tetragonal TaW<sub>6</sub> (I4/mmm, #139)
functional: r2SCAN
density of states N(E) averaged over approximately E<sub>F</sub> ± 0.4 eV: 0.357 states/eV per atom

hexagonal TiTa<sub>2</sub>AlC<sub>2</sub> (P6<sub>3</sub>/mmc, #194)
functional: BEEF-vdW
density of states N(E) averaged over approximately E<sub>F</sub> ± 0.4 eV: 0.287 states/eV per atom

tetragonal NiIn<sub>2</sub>Te<sub>4</sub> (I-4, #82), neutral In vacancy (site 2 of 2), 35-atom simulation cell
functional: PBEsol
density of states N(E) averaged over approximately E<sub>F</sub> ± 0.4 eV: 0.673 states/eV per atom

rhombohedral MgFeBi<sub>2</sub>O<sub>6</sub> (R3, #146)
functional: BEEF-vdW
density of states N(E) averaged over approximately E<sub>F</sub> ± 0.4 eV: 0.360 states/eV per atom
DOS spin polarization near E<sub>F</sub>: -92.19 %
largest local magnetic moment (spin contribution): 1.645 μ_B

Sc3Cu7Zn2 (R-3m), Ag substituting for Cu (7-fold site), 14.3% Ag
functional: r2SCAN+D3(BJ)
density of states N(E) averaged over approximately E<sub>F</sub> ± 0.4 eV: 0.632 states/eV per atom

tetragonal CoAlGe (P4/nmm, #129), substitutional Sn impurity at the Ge site, 1 of 8 replaced
functional: PBEsol
density of states N(E) averaged over approximately E<sub>F</sub> ± 0.4 eV: 0.474 states/eV per atom
DOS spin polarization near E<sub>F</sub>: 12.38 %
total spin magnetic moment of the cell: 3.392 μ_B
largest local magnetic moment (spin contribution): 0.468 μ_B

monoclinic Ta<sub>3</sub>NbV (C2/m, #12), substitutional W impurity at the Ta site (next to 2 Nb, 8 Ta and 4 V), with 16.7% tungsten
functional: vdW-DF2
density of states N(E) averaged over approximately E<sub>F</sub> ± 0.4 eV: 1.318 states/eV per atom

Ag9ZnAl2 (P4/mmm), Pt substituting for Ag (site 3 of 4), 1 in 18
functional: r2SCAN+SOC
density of states N(E) averaged over approximately E<sub>F</sub> ± 0.4 eV: 0.294 states/eV per atom

trigonal Ba<sub>3</sub>Ti<sub>2</sub>MoO<sub>9</sub> (P-3m1, #164), neutral Ba vacancy (site 1 of 2), 30-atom simulation cell
functional: HSE12s
density of states N(E) averaged over approximately E<sub>F</sub> ± 0.4 eV: 0.233 states/eV per atom

rhombohedral Si<sub>4</sub>C<sub>3</sub>Sn (R3m, #160)
functional: PBEsol
density of states N(E) averaged over approximately E<sub>F</sub> ± 0.4 eV: 0.141 states/eV per atom

orthorhombic ZrInSb<sub>2</sub> (Amm2, #38)
functional: HSE06
density of states N(E) averaged over approximately E<sub>F</sub> ± 0.4 eV: 0.273 states/eV per atom

cubic Co<sub>4</sub>InSe<sub>8</sub> (F-43m, #216), neutral Co vacancy, 26-atom simulation cell
functional: rMS-RPBEl
density of states N(E) averaged over approximately E<sub>F</sub> ± 0.4 eV: 0.544 states/eV per atom

Y2Ir3CoGa4 (P-4m2), neutral Ir vacancy (4-fold site), 30-atom cell
functional: WC
density of states N(E) averaged over approximately E<sub>F</sub> ± 0.4 eV: 0.588 states/eV per atom

tetragonal Y<sub>3</sub>PdAg<sub>2</sub> (P4/mmm, #123), substitutional Ni impurity at the Pd site, 1 of 4 replaced
functional: HSE06
density of states N(E) averaged over approximately E<sub>F</sub> ± 0.4 eV: 0.592 states/eV per atom

YPdGa2 (Cmcm), neutral Pd-on-Y antisite, 32-atom cell
functional: r2SCAN+D3(BJ)+SOC
density of states N(E) averaged over approximately E<sub>F</sub> ± 0.4 eV: 0.414 states/eV per atom

tetragonal perovskite SrNbO<sub>3</sub> (I4/mcm, #140), neutral Sr vacancy, 40-atom simulation cell
functional: TM
density of states N(E) averaged over approximately E<sub>F</sub> ± 0.4 eV: 0.242 states/eV per atom

orthorhombic Nb<sub>4</sub>Mo<sub>3</sub>Ru (Pmmm, #47)
functional: r2SCAN
density of states N(E) averaged over approximately E<sub>F</sub> ± 0.4 eV: 0.565 states/eV per atom

monoclinic TaVMo<sub>8</sub>Si<sub>6</sub> (C2, #5), neutral vanadium antisite on the Si site (next to 8 Mo and 2 Si), 32-atom simulation cell
functional: HSE06
density of states N(E) averaged over approximately E<sub>F</sub> ± 0.4 eV: 0.519 states/eV per atom

rhombohedral SrRu<sub>2</sub>IrGa<sub>4</sub> (R-3m, #166), substitutional Pt impurity at the Ir site, 1 of 4 replaced
functional: HSE12s
density of states N(E) averaged over approximately E<sub>F</sub> ± 0.4 eV: 0.408 states/eV per atom

orthorhombic SrPd<sub>2</sub>Sb (Pnma, #62)
functional: HSE06
density of states N(E) averaged over approximately E<sub>F</sub> ± 0.4 eV: 0.237 states/eV per atom

CrRu2Sn (R-3m)
functional: WC
remark: doubtful: the average over energy may be far from the value at the Fermi level itself, and can even change the other way
density of states N(E) averaged over approximately E<sub>F</sub> ± 0.4 eV: 0.500 states/eV per atom

monoclinic Sr<sub>2</sub>In<sub>3</sub> (C2/m, #12), substitutional Hg impurity at the In site (site 1 of 3), 1 of 18 replaced
functional: r2SCAN
density of states N(E) averaged over approximately E<sub>F</sub> ± 0.4 eV: 0.675 states/eV per atom

cubic Nb<sub>3</sub>Ir (Pm-3n, #223), substitutional Cr impurity at the Nb site, 1 of 24 replaced
functional: PBEsol
density of states N(E) averaged over approximately E<sub>F</sub> ± 0.4 eV: 0.788 states/eV per atom
DOS spin polarization near E<sub>F</sub>: 2.29 %
largest local magnetic moment (spin contribution): 1.114 μ_B

Ba4Mg3Ag (P4/mmm), Au substituting for Mg (14-fold site), 1 in 12
functional: HSE06
density of states N(E) averaged over approximately E<sub>F</sub> ± 0.4 eV: 0.818 states/eV per atom